DFT results

| compound | symmetry | system | theory | result |
|---|---|---|---|---|
| hcp Al | - | ε_[0001] = -1.6%, uniaxial | HISS | mean Fermi speed 17.03 10⁵ m/s; uniaxial stress (+ tensile, − compressive) -1.591 GPa |
| Mn2AlGe | I4mm | - | LDA | mean Fermi speed 2.085 10⁵ m/s |